3-atom Mo cluster on Ru(0001), with a full layer of H in fcc hollows, putative ground state, reactive adsorption included by RPBE (remark: the same calculation in r2SCAN+rVV10 missed its lab check; it reacts with the surface, and a lower structure may well be missing) → energy per atom to break the cluster up completely into isolated adatoms on the surface 1.58 eV, formation energy per atom relative to the bulk metal 0.84 eV, mean adsorption energy per atom relative to free atoms (positive = exothermic) 4.81 eV
Ru_3 cluster on the clean TaC(100) surface, lowest-energy isomer identified, without surface reaction by RPBE (remark: the same calculation in r2SCAN+rVV10 missed its lab check) → energy per atom to break the cluster up completely into isolated adatoms on the surface 0.57 eV, energy cost of splitting off one atom as an isolated adatom 0.90 eV, formation energy per atom relative to the bulk metal 1.19 eV, mean adsorption energy per atom relative to free atoms (positive = exothermic) 4.79 eV
4-atom Au cluster on the Ti(0001) surface, lowest-energy isomer identified, without surface reaction by RPBE (remark: the same calculation in r2SCAN+rVV10 missed its lab check; the slab's magnetism may be an artefact) → energy per atom to break the cluster up completely into isolated adatoms on the surface 0.01 eV, energy cost of splitting off one atom as an isolated adatom 0.09 eV, formation energy per atom relative to the bulk metal -1.20 eV, mean adsorption energy per atom relative to free atoms (positive = exothermic) 3.65 eV, binding energy relative to separate adsorbed clusters of 2 and 2 atoms (positive if bound) 0.13 eV
a 3-atom Rh cluster on Si(100)-(2×1), with one H on each dimer atom, lowest form found, including any reaction with the surface by rev-vdW-DF2 (remark: the same calculation in r2SCAN+rVV10 missed its lab check; an atom lies within the surface; it reacts with the surface, and a lower structure may well be missing) → energy per atom to break the cluster up completely into isolated adatoms on the surface 0.71 eV, formation energy per atom relative to the bulk metal 0.45 eV, mean adsorption energy per atom relative to free atoms (positive = exothermic) 5.66 eV
5-atom Au cluster on the W(110) surface, lowest-energy isomer identified, without surface reaction by RPBE (remark: the same calculation in r2SCAN+rVV10 missed its lab check) → energy per atom to break the cluster up completely into isolated adatoms on the surface -0.07 eV, formation energy per atom relative to the bulk metal -0.66 eV, mean adsorption energy per atom relative to free atoms (positive = exothermic) 3.12 eV, binding energy relative to separate adsorbed clusters of 3 and 2 atoms (positive if bound) -0.12 eV
a 6-atom Cu cluster on Ge(100)-(2×1), with one H on each dimer atom, lowest form found, unreacted with the surface by rev-vdW-DF2 (remark: the same calculation in r2SCAN+rVV10 missed its lab check; an atom lies within the surface; includes the cost of raising sunken adatoms to the surface; a larger cell may hold a lower, longer shape; rests on an intact structure that is metastable against reacting with the surface) → energy per atom to break the cluster up completely into isolated adatoms on the surface 0.79 eV, energy cost of splitting off one atom as an isolated adatom 1.03 eV
In_2 cluster on the clean GaN(10-10) surface, lowest-energy isomer identified, without surface reaction by r2SCAN+rVV10 (remark: this method missed its lab check) → energy per atom to break the cluster up completely into isolated adatoms on the surface 0.08 eV, energy cost of splitting off one atom as an isolated adatom 0.16 eV, mean adsorption energy per atom relative to free atoms (positive = exothermic) 2.40 eV
Co_2 cluster on the clean InP(110) surface, putative ground state, reactive adsorption included by rev-vdW-DF2 (remark: the same calculation in r2SCAN+rVV10 missed its lab check; an atom lies within the surface; it reacts with the surface, and a lower structure may well be missing) → energy per atom to break the cluster up completely into isolated adatoms on the surface 1.15 eV, formation energy per atom relative to the bulk metal 0.72 eV, mean adsorption energy per atom relative to free atoms (positive = exothermic) 4.45 eV
adsorbed Rh3 cluster on the basal plane of monolayer 1T-HfS2, putative ground state, reactive adsorption included by r2SCAN+rVV10 (remark: this method missed its lab check; it reacts with the surface, and a lower structure may well be missing) → energy per atom to break the cluster up completely into isolated adatoms on the surface 0.64 eV, formation energy per atom relative to the bulk metal 0.95 eV, mean adsorption energy per atom relative to free atoms (positive = exothermic) 4.84 eV
Cu_n cluster (n = 6) on a 4H-SiC(0001) slab with all top Si atoms singly H-terminated, lowest-energy isomer identified, without surface reaction by HSE06+D3(BJ)//r2SCAN+rVV10 (remark: the same calculation in r2SCAN+rVV10 missed its lab check; rests on an intact structure that is metastable against reacting with the surface) → energy per atom to break the cluster up completely into isolated adatoms on the surface 1.50 eV, mean adsorption energy per atom relative to free atoms (positive = exothermic) 1.96 eV, binding energy relative to separate adsorbed clusters of 4 and 2 atoms (positive if bound) 2.20 eV
a 6-atom Sn cluster on bare MgO(100), lowest form found, unreacted with the surface by HSE06+D3(BJ)//r2SCAN+rVV10 (remark: the same calculation in r2SCAN+rVV10 missed its lab check; the program warned about an electronic state) → energy per atom to break the cluster up completely into isolated adatoms on the surface 1.40 eV
a 2-atom Mo cluster on Mo(110), lowest form found, unreacted with the surface by r2SCAN+rVV10 (remark: this method missed its lab check) → energy per atom to break the cluster up completely into isolated adatoms on the surface 0.19 eV, energy cost of splitting off one atom as an isolated adatom 0.38 eV, formation energy per atom relative to the bulk metal 0.94 eV, mean adsorption energy per atom relative to free atoms (positive = exothermic) 5.04 eV
a 6-atom Cu cluster on bare TiN(111), ending in Ti, lowest form found, unreacted with the surface by PBEsol (remark: the same calculation in r2SCAN+rVV10 missed its lab check; a larger cell may hold a lower, longer shape; the program warned about an electronic state; the slab's magnetism may be an artefact) → energy per atom to break the cluster up completely into isolated adatoms on the surface 0.29 eV, energy cost of splitting off one atom as an isolated adatom 0.42 eV
Al_6 cluster on the clean GaAs(110) surface, lowest-energy isomer identified, without surface reaction by HSE06+D3(BJ)//r2SCAN+rVV10 (remark: the same calculation in r2SCAN+rVV10 missed its lab check; the flat form isn't level) → energy per atom to break the cluster up completely into isolated adatoms on the surface 0.81 eV, mean adsorption energy per atom relative to free atoms (positive = exothermic) 3.11 eV, binding energy relative to separate adsorbed clusters of 4 and 2 atoms (positive if bound) 1.39 eV
cluster of 3 Mo atoms on the clean W termination of WC(0001), lowest-energy isomer identified, without surface reaction by PBEsol (remark: the same calculation in r2SCAN+rVV10 missed its lab check) → energy per atom to break the cluster up completely into isolated adatoms on the surface 0.35 eV, energy cost of splitting off one atom as an isolated adatom 0.72 eV, formation energy per atom relative to the bulk metal 1.16 eV, mean adsorption energy per atom relative to free atoms (positive = exothermic) 5.96 eV
3-atom Au cluster on the Cu(100) surface, lowest-energy isomer identified, without surface reaction by r2SCAN+rVV10 (remark: this method missed its lab check) → energy per atom to break the cluster up completely into isolated adatoms on the surface 0.12 eV, energy cost of splitting off one atom as an isolated adatom 0.23 eV, formation energy per atom relative to the bulk metal -0.08 eV, mean adsorption energy per atom relative to free atoms (positive = exothermic) 3.90 eV